Computed values

Task: estimate the DFT-r2SCAN result for MnO(SO₄)·H₂O (space group No. 12).
Answer: E_f -1.39 eV/atom

Q: What does DFT-r2SCAN give for Sr₂Fe₃O₆Br (space group No. 42)?
A: The max. atomic moment is 3.50 μ_B, the saturation magnetization is 0.00 T and the energy advantage of parallel spin alignment over the best alternative arrangement is -450.9 meV per magnetic atom.

Q: What does DFT-PBE give for BeMnO₃ (space group No. 167)?
A: The E_f is -1.97 eV/atom.

Q: What does DFT-PBE give for Lu3O4F (space group R-3m)?
A: The average volume per atom is 13.6 Å3/atom.